DFT results

| Compound | Space group | Theory | Volume per atom [Å^3/atom] |
|---|---|---|---|
| Ni₈Zn₃Ga₃Sn₁₀ | R3m, No. 160 | r²SCAN | 17.8 |
| Ga₂₀Nb₄SiO₄₀ | C2/m, No. 12 | r²SCAN | 11.2 |